Computed values

Compound; Method; Remark; Result
amorphous Ge₃₃Te₃₁Se₃₆; r2SCAN with HSE06's shift; a learned potential made the glass; n at 1550 nm 3.157
amorphous Zr64Al23Hf13 oxynitride with 14% N; r²SCAN; a learned potential made the glass; DC dielectric constant 23.0
amorphous (SnO₂)₀.₄₉₇(In₂O₃)₀.₁₀₅(SiO₂)₀.₁₉₉(WO₃)₀.₁₉₉; r²SCAN; a learned potential made the glass; DC dielectric constant 11.8
amorphous (Ta₂O₅)₀.₈₈₇(BaO)₀.₁₁₃; r²SCAN; a learned potential made the glass; DC dielectric constant 17.4
amorphous Si₂₁Sb₃₉Te₄₀; r2SCAN+rVV10; a learned potential made the glass; "mass density ρm 5.212 g/cm^3; Young's modulus 24.1 GPa; mean coordination number (MCN) 2.86; avg. bond length 2.716 Å; formation energy E_f 0.0579 eV per atom"
amorphous (SiO₂)₀.₈₉₅(Al₂O₃)₀.₁₀₅; r2SCAN with HSE06's shift; a learned potential made the glass; "calculated Tauc-plot optical bandgap 7.01 eV; n at 633 nm 1.484"
amorphous (SiO₂)₀.₆₉(ZnO)₀.₃₁; r2SCAN+rVV10; a learned potential made the glass; "mass density ρm 2.935 g/cm^3; Young's modulus 61.0 GPa; average cation coordination 3.94; avg. bond length 1.725 Å; formation energy E_f -2.62 eV per atom"
amorphous (SiO₂)₀.₆₉(P₂O₅)₀.₁₁₉(La₂O₃)₀.₀₇₁(CaO)₀.₁₁₉; r²SCAN; a learned potential made the glass; DC dielectric constant 6.77
amorphous Si₀.₇₆La₀.₁₅Al₀.₀₉O₁.₃₄₄N₀.₃₅₇; HSE06; a learned potential made the glass; calculated energy gap including band tails 4.76 eV
amorphous La₀.₆₄Al₀.₂₄Hf₀.₀₆Zr₀.₀₆O₁.₀₉₆N₀.₃₀₉; r2SCAN+rVV10; a learned potential made the glass; "mass density ρm 5.913 g/cm^3; Young's modulus 89.6 GPa; average cation coordination 5.80; avg. bond length 2.343 Å; formation energy E_f -3.09 eV per atom"
amorphous Ge₄₀Te₃₅S₂₅; r2SCAN+rVV10; a learned potential made the glass; "mass density ρm 4.588 g/cm^3; Young's modulus 25.2 GPa; mean coordination number (MCN) 2.79; avg. bond length 2.499 Å; formation energy E_f -0.0661 eV per atom"
amorphous (La₂O₃)₀.₃₁₃(Al₂O₃)₀.₂₁₄(HfO₂)₀.₂₆(SiO₂)₀.₂₁₄; r2SCAN with HSE06's shift; a learned potential made the glass; "calculated Tauc-plot optical bandgap 5.96 eV; n at 633 nm 1.888"
amorphous (In₂O₃)₀.₅₅₆(Ga₂O₃)₀.₁₅₄(ZnO)₀.₂₉₁; r2SCAN+rVV10; a learned potential made the glass; "mass density ρm 6.516 g/cm^3; Young's modulus 111 GPa; average cation coordination 5.27; avg. bond length 2.095 Å; formation energy E_f -1.79 eV per atom"
amorphous Si₀.₆₈B₀.₂₇Zr₀.₀₅O₀.₅₉N₀.₈₅; r2SCAN with HSE06's shift; a learned potential made the glass; "calculated Tauc-plot optical bandgap 3.85 eV; n at 633 nm 1.854"
Mo₅₂W₃₄Zr₁₄ glass; r²SCAN; a learned potential made the glass; "mass density ρm 12.12 g/cm^3; mean coordination number (MCN) 12.8; avg. bond length 2.931 Å; formation energy E_f 0.312 eV per atom"
amorphous Fe56B30W14; r²SCAN; a learned potential made the glass; "mass density ρm 9.560 g/cm^3; mean coordination number (MCN) 11.8; avg. bond length 2.459 Å; formation energy E_f 0.0397 eV per atom"
amorphous Si₄₃C₂₁N₂₇H₉ (at.%, density 2.811 g/cm³); r2SCAN with HSE06's shift; "a learned potential made the glass; this method failed a lab check: refractive index"; n at 633 nm 2.386
amorphous Si₆₁N₃₉ (at.%, density 2.563 g/cm³); r²SCAN; a learned potential made the glass; DC dielectric constant 11.8
amorphous C76H13Si11 at 2.675 g/cm³; r2SCAN+rVV10; a learned potential made the glass; "Young's modulus 325 GPa; mean coordination number (MCN) 3.55; avg. bond length 1.616 Å; formation energy E_f 0.445 eV per atom; hydrostatic pressure P 9.5 GPa"
amorphous Sn61Zn20Hf19 oxide; r²SCAN; a learned potential made the glass; DC dielectric constant 15.8
amorphous Si₀.₈₈B₀.₁₂O₀.₆₈₅N₀.₈₃₇; r2SCAN with HSE06's shift; a learned potential made the glass; "calculated Tauc-plot optical bandgap 4.91 eV; n at 633 nm 1.803"
amorphous Si₀.₇B₀.₃O₁.₃₆₈N₀.₃₂₁; r²SCAN; a learned potential made the glass; DC dielectric constant 4.01
amorphous As41Ge22S37; r²SCAN; a learned potential made the glass; DC dielectric constant 11.7
amorphous (ZnO)₀.₅₅₉(SnO₂)₀.₃₂₄(Ga₂O₃)₀.₁₁₇; r²SCAN; a learned potential made the glass; DC dielectric constant 13.1